{"formula": "NiSi2", "sg": "Fm-3m", "case": "(111) facet, 12.6 Å thick film", "xc": "DFT (LDA)", "remark": "doubtful: it includes the strain energy of another functional's geometry", "surface formation energy [J m⁻²]": 1.3}